Computed values

DFT (r2SCAN) predicts that W3NbSe3S5 (space group Pm) (remark: doubtful: it includes the strain energy of another functional's geometry) has a ΔH_f of -0.73 eV atom⁻¹.